Crystal & Space group & Case & Method & Remark & Result \\
\hline
the aqueous oxidation of the Si-H bond of SiH2(OH)-H by H2O2 & - & 3 further explicit waters, etchant at 1 mol/L, multistep oxidation & PBE0-D3(BJ)/SMD//B3LYP-D4 & this method missed its lab check & Gibbs energy barrier at 25 °C (largest rise from the reactants or any minimum reached first) 97.4 kJ/mol; log10 of the Eyring rate per bond in s⁻¹ (25 °C, 1 mol/L of etchant) -4.3 \\
AlN & - & chromium interstitial (Cr$_{i}$), charge +3, 3 unpaired electrons, no free-carrier scattering, 1e20 defects/cm³, averaged over directions & PBEsol (partly with r²SCAN force constants) + T-matrix and Boltzmann transport & the same calculation in r2SCAN missed its lab check on dopants that give free carriers; the defect's scattering is probably a little low; leaves out scattering by the defect's spin or reorientation & reduction of the lattice thermal conductivity at 300 K 60 %; added thermal resistivity at 300 K 4.8 m K/kW \\
AlTi & P4/mmm & L10 structure, in compression along [100], other stresses relaxed & DFT-r2SCAN & run without spin, though a magnetic state lies lower at the highest stress & true compressive stress (at 0.8% compressive strain) 1.01 GPa; true compressive stress (at 2% compressive strain) 2.35 GPa; true compressive stress (at 4% compressive strain) 4.17 GPa; true compressive stress (at 6% compressive strain) 6.06 GPa; true compressive stress (at 8% compressive strain) 7.94 GPa; true compressive stress (at 10% compressive strain) 9.48 GPa \\
diamond (111) (H-terminated apart from the reacting site) & - & reaction H(g) + NH2* → NH* + H2(g) (abstraction by a radical) at a surface C atom, a neighbouring C bears H, 0.88 nm² cell & r²SCAN+rVV10 & - & Bader charge of the reacting N atom at the transition state -0.88 e \\
amorphous In-Ga-O with In:Ga = 2:1 & - & Ga atom (bonded to 5 O; 3.14 Å from the defect) at interstitial H (charge -1; as H on metal; nearest metals Ga at 1.7 Å, In at 2.2 Å, In at 2.8 Å, Ga at 2.9 Å and Ga at 3.1 Å) & HSE06 on r²SCAN geometries & such values missed their lab check; a learned potential made the glass; the structure isn't a minimum in HSE06; usually not the lowest form at this charge; the sign means little, as η is near 1 & quadrupole coupling C_Q of ⁷¹Ga -10.7 MHz \\
amorphous In-Zn-O with In:Zn = 1:5 & - & Zn atom (bonded to 4 O; 2.53 Å from the defect) at an O vacancy holding two H (charge +2; as one H on metal and a hydroxyl; the missing O was bonded to 4 Zn; nearest metals Zn at 1.9 Å, Zn at 2.0 Å, Zn at 2.2 Å, Zn at 2.4 Å and Zn at 2.7 Å) & LAK on r²SCAN geometries & such values missed their lab check; a learned potential made the glass & quadrupole coupling C_Q of ⁶⁷Zn 14.3 MHz \\
reaction Cu(hfac)(cod)* → Cu(CF3C(O)CC(CF3)O)(cod)* + H* on Al/Cu-terminated η2-CuAl(001) (axes b < c < a) & - & cod: 1,5-cyclooctadiene, hfac: hexafluoroacetylacetonate & harmonic transition-state theory on RPBE//rev-vdW-DF2 & it probably has a faster way to split & log10 of the backward rate constant in s⁻¹ (300 °C, per site at unit coverages) -5.5; log10 of the reaction probability per collision from the gas (300 °C) -19.3 \\
amorphous In-Ga-Zn-O (In:Ga:Zn = 1:1:2) & - & Ga atom (with a share of the trapped electrons; neighbours O at 1.88, 1.91 and 1.92 Å; nearest metal Zn at 2.58 Å; 1.63 Å from the defect) at an O vacancy with one H 2.2 Å away (charge -1; as H on metal; the missing O was bonded to 2 Ga and 1 Zn; the metals nearest to the vacant site are Ga at 1.6 Å, Zn at 1.7 Å, Ga at 2.7 Å, Zn at 3.1 Å and Zn at 3.2 Å) & DFT-r2SCAN & a learned potential made the glass; metals trap two of the electrons, and in HSE06 such forms are almost never as stable as charge +1; includes a lasting rearrangement of the glass & gain of s electrons in the atom's sphere (relative to the same atom without the defect) 0.10 \\
lone Mg ad-atom directly on GaN(10$\bar{1}$0), with no layer in between & - & - & transition-state theory on r²SCAN+rVV10 & this method missed its lab check on barriers; a lower site may have been missed; the adatom is metastable, as it's lower once it enters or rearranges the surface; the prefactor is assumed, and may be tenfold off & rate per path of hopping in the easiest direction (25 °C) 5.9e+07 s⁻¹; rate per path of hopping in the easiest direction (100 °C) 7.6e+08 s⁻¹; rate per path of hopping in the easiest direction (250 °C) 1.5e+10 s⁻¹; rate per path of hopping in the easiest direction (400 °C) 8.4e+10 s⁻¹ \\
amorphous hydrogenated carbon (a-C:H) containing 36 at.% hydrogen (C$_{96}$H$_{54}$ model) & - & reaction C=C + HCl → C(Cl)-CH of one molecule with one C=C bond, at one 1.32 Å bond picked as typical, with the attacked C bonded to 3 C, and the double bond's other C to 1 H and 2 C at angles of 117° and 122° to the bond, with the molecule beside it, before it reacts & r²SCAN+rVV10 & the glass is a bond-switching model & distance from the attacked C to the double bond's other C 1.32 Å; distance from the attacked C to the molecule's Cl 2.93 Å; distance from the molecule's Cl to the transferred H 1.31 Å; distance from the double bond's other C to the transferred H 4.91 Å \\
SiH$_3$Cl* → SiH$_3$* + Cl* on the Si-terminated tetragonal MoSi$_2$(112) surface with 1.8 C$_6$H$_6$/nm² preadsorbed & - & 1.65 nm² cell & r²SCAN+rVV10//rev-vdW-DF2 & not checked against measurements; an adsorbed state may be short-lived & reaction energy (each species adsorbed separately) -0.86 eV \\
amorphous In-Ga-Zn-O (In:Ga:Zn = 3:1:1) & - & In atom (with a share of the trapped electrons; neighbours O at 2.05, 2.14, 2.26 and 2.26 Å; nearest metal In at 3.01 Å; 1.89 Å from the defect) at an O vacancy (charge 0; the missing O was bonded to 3 In; nearest metals In at 1.7 Å, In at 1.9 Å, In at 2.0 Å, In at 3.6 Å and Zn at 3.7 Å) & DFT-r2SCAN & a learned potential made the glass & gain of s electrons in the atom's sphere (relative to the same atom without the defect) 0.07 \\
clean Si(100)-p(2×2) surface with asymmetric dimers & - & Ta atom (in C12H29N3Ta; bonded to 3 N, and to Si of the surface) of reacted Ta(NtBu)(NEt2)3 (split into C12H29N3Ta (on Si) and C4H10N (on Si)), coverage 0.42 per nm² & r²SCAN ΔSCF on r²SCAN+rVV10 geometries & not checked against measurements; other products may be lower; less sure, as electrons probably drifted into a level that the hole pulls down; less sure for a transition metal in a compound & core-level Ta 4f7/2 binding-energy shift (relative to Ta bonded to 4 N in gaseous Ta(NtBu)(NEt2)3) 0.70 eV; final-state (screening) part of the Ta 4f7/2 shift (relative to Ta bonded to 4 N in gaseous Ta(NtBu)(NEt2)3) -2.07 eV \\
bare TiN(100) & - & one impact of a neutral 35 eV Ar atom, incident along the normal, aimed at a point 0.1 Å from the highest atom, which is N, on a line that passes 0.10 Å from N at the top and 0.10 Å from Ti 2.2 Å below the top, slab at 0 K, depths below the host's highest atom, negative above it & r²SCAN molecular dynamics & one trajectory, not a mean & kinetic energy of the slab (at 188 fs) 8.89 eV; kinetic energy of the slab (at 229.8 fs) 9.43 eV \\
α-cristobalite SiO2(101) with 4.9 single silanols per nm² & - & band of the symmetric C-H stretch of CH3 bonded to Si (3 modes per cell) at the reacting site before the step O-SiMe3* + SiH(NMe2)3 → O-SiH(NMe2)2* + SiMe3(NMe2) (earlier: SiMe3(NMe2) binds at O-H and loses NMe2 as HNMe2), 1.6 nm² cell & rev-vdW-DF2 & such values missed their lab check in r2SCAN+rVV10 & harmonic wavenumber (intensity-weighted mean) 2931 cm-1 \\
zircon-type HfO$_4$Si & - & vanadium substitutional on hafnium, charge -1, spin 1, about Cs symmetry, nucleus: O with 1 Si at 1.62 Å, 1 Hf at 2.10 Å and 1 V at 2.28 Å, 2.28 Å from the atom with the most spin & PBEsol on HSE06 geometries & - & isotropic ¹⁷O hyperfine coupling a 0.56 MHz; axial ¹⁷O hyperfine coupling b (A∥ = a + 2b) 0.85 MHz; net spin on the atom (in its Voronoi cell) -0.007 electrons \\
AsGa & - & complex formed by a gallium antisite on the arsenic site and an arsenic-site vacancy (Ga$_{As}$–V$_{As}$), charge 0, spin 1/2, about C1 symmetry, nucleus: As with 4 Ga at 2.45 to 2.50 Å, 4.12 Å from the atom with the most spin & DFT-HSE06 & - & quadrupole coupling eQVzz/h of ⁷⁵As 19.7 MHz; field-gradient asymmetry η 0.78; net spin on the atom (in its Voronoi cell) 0.063 electrons; net s spin on the atom (in its PAW sphere) 0.003 electrons; net p spin on the atom (in its PAW sphere) 0.033 electrons; net d spin on the atom (in its PAW sphere) 0.001 electrons \\
second transition state in the aqueous oxidation of the Si-Si bond of Si(OH)-Si at a corner of a ten-atom cage cut from silicon and capped with H, as on a (111) face (a cluster model of silicon) by H2O2 with F⁻ & - & 3 further explicit waters, etchant at 1 mol/L, its parts already together, multistep oxidation; at this point: Si-O forms, Si-Si breaks, O-O breaks and H transfer & B3LYP-D4/C-PCM & - & Si-Si distance (bond to the leaving group) 2.552 Å; magnitude of the imaginary frequency 388 cm-1 \\
bare monoclinic HfO2(-111) & - & one impact of a neutral 50 eV Ar atom, incident at 55° from the normal, on a line that passes 1.49 Å from O 0.6 Å below the top and 0.70 Å from Hf 0.9 Å below the top, slab at 0 K, depths below the host's highest atom, negative above it & r²SCAN molecular dynamics & one trajectory, not a mean & kinetic energy of the projectile (at 25.9 fs) 49.84 eV; kinetic energy of the projectile (at 30.1 fs) 48.95 eV; kinetic energy of the projectile (at 43.5 fs) 37.84 eV; kinetic energy of the projectile (at 48.8 fs) 18.97 eV; kinetic energy of the projectile (at 55.7 fs) 17.80 eV; kinetic energy of the projectile (at 84.2 fs) 16.77 eV \\
Zr-O bond-breaking step in wet etching of ZrO$_2$ (modeled by the Zr(OH)$_3$-OZr(OH)$_3$ cluster) by liquid water & - & no further explicit waters, etchant at 1 mol/L, hydrolysis & ωB97M-V/SMD//B3LYP-D4 & this method missed its lab check; the metal has fewer neighbors than in many solids, so may react far more easily than its film; the metal may hold too few waters; ωB97M-V's barriers on metals are below measured ones; forms with a further bridge, which can be much lower, were left out & Gibbs energy barrier at 25 °C (largest rise from the reactants or any minimum reached first) 54.4 kJ/mol; log10 of the Eyring rate per bond in s⁻¹ (25 °C, in pure water) 3.3 \\
intermediate of the gas-phase ligand exchange W((CH3)3CN)2(N(CH3)2)2 + BH3 → WH((CH3)3CN)2(N(CH3)2) + BH2N(CH3)2 & - & singlet, with both the old and the new bonds & r²SCAN-D4//ωB97X-D3(BJ) & not checked against measurements & enthalpy at 298 K relative to the separated reactants -162.7 kJ/mol \\
clean rutile GeO$_2$(110) slab & - & ordered monolayer of the phosphonic acid C6H7O3P (R-PO(OH)2 → RPO3H* + H*, R = phenyl, H* on a surface anion), 2.8 molecules per nm², 1 per cell & r²SCAN+rVV10 on rev-vdW-DF2 geometries & not checked against measurements; sensitive to the slab's thickness & reaction energy per molecule (from the uncoated surface and the gas, negative if favourable) -3.74 eV \\
amorphous In-Ga-Zn-O (In:Ga:Zn = 2:1:3) & - & Zn atom (bonded to 4 O at 1.98 to 2.09 Å), defect-free, quenched sample 7 & DFT-r2SCAN & such values missed their lab check; a learned potential made the glass & quadrupole coupling C_Q of ⁶⁷Zn -17.6 MHz; field-gradient asymmetry η 0.74 \\
bare (11$\bar{2}$0) face of 4H-SiC & - & N atom (bonded to 2 C, and to Si of the surface) of intact adsorbed pyridine, coverage 0.93 per nm² & PBEsol ΔSCF on r²SCAN+rVV10 geometries & - & core-level N 1s binding energy (from the vacuum level of the adsorbate-free surface, calibrated to one measured line) 403.12 eV \\
Al$_3$Ni$_2$ & P$\bar{3}$m1 & V_Ni–He complex, He next to 8 Al and 5 Ni, including the vacancy's formation, He taken from He gas, removed Ni referred to the pure element & RPBE on rescaled r²SCAN geometries & not checked against measurements; a site further from the vacancy may bind it more & solution energy (without zero-point energy) 3.63 eV; solution energy (with zero-point energy from r2SCAN) 3.72 eV \\
Si$_2$Ti & Fddd & V_Si–Ar complex, Ar next to 5 Ti and 9 Si & DFT-r2SCAN & - & shortest Ar-Ti distance 2.58 Å; shortest Ar-Si distance 2.81 Å; distance of Ar from the nearest ideal Si site (a vacated one) 0.07 Å \\
dissociation of adsorbed SiH$_2$Cl$_2$ into SiHCl$_2$* and H* on Si-terminated NbSi$_2$(10$\bar{1}$2) bearing 7.8 CH$_3$ per nm² & - & 1.53 nm² cell & harmonic transition-state theory on r²SCAN+rVV10//rev-vdW-DF2 & the same calculation in rev-vdW-DF2 missed its lab check on clean surfaces' barriers; the surface itself rearranges; the layer rearranges into a higher form than its reference, and a lower one may exist; may include a further rebuilding of the surface; the barrier may be far too high, as the top wasn't joined to the reactant; any barrier to entering the layer is left out; no saddle, as the path falls straight to the products & log10 of the reaction probability per collision from the gas (300 °C, if the layer doesn't block it) -8.8 \\
Ge & - & substitutional cobalt (Co$_{Ge}$), at the measured lattice, charge -1, spin 1, about C3v symmetry, nucleus: Ge with 4 Ge at 2.44 to 2.46 Å, 3.98 Å from the atom with the most spin, mean of 6 alike & r²SCAN on HSE06 geometries & sensitive to the k-mesh & net spin on the atom (in its Voronoi cell) 0.018 electrons \\
a 6-atom Bi cluster on Mo(110), with half a layer of O in threefold hollows (2×1) & - & lowest form found, unreacted with the surface & RPBE & the same calculation in r2SCAN+rVV10 missed its lab check; a larger cell may hold a lower, longer shape; rests on an intact structure that is metastable against reacting with the surface; a cluster changed between flat and heaped in this method; the flat form isn't level & energy to detach one atom as an isolated adatom -0.07 eV \\
reaction iPr-dad* → CH3CH(CH3)NCHCNCH(CH3)CH3* + H* on Co/Si-terminated CoSi2(110) & - & iPr-dad: 1,4-diisopropyl-1,4-diazabutadiene & rev-vdW-DF2 & - & C-H distance in the transition state (breaking bond) 1.71 Å; magnitude of the transition state's imaginary frequency (rigid slab) 684 cm-1; net Bader charge on the adsorbate in the transition state -1.86 e; zero-point correction to the forward barrier -0.19 eV \\
the reaction Ru(cyclo[CCHCHCHCHCH])(chd)* → Ru(chd)* + cyclo[CCHCHCHCHCH]* on Al/Ru-terminated RuAl(110) & - & chd: 1,3-cyclohexadiene & rev-vdW-DF2 & - & Ru-C distance in the transition state (breaking bond) 3.21 Å; magnitude of the transition state's imaginary frequency (rigid slab) 68 cm-1; net Bader charge on the adsorbate in the transition state -1.32 e; zero-point correction to the forward barrier -0.03 eV \\
the reaction H2* → 2 H* on Ru(10-15) precovered with 1.8 dmpd per nm² & - & 1.69 nm² cell, dmpd: 2,4-dimethylpentadienyl & optB88-vdW//rev-vdW-DF2 & not checked against measurements; an adsorbed state may be short-lived; it may split as it lands & reaction energy (each species adsorbed separately) -0.86 eV \\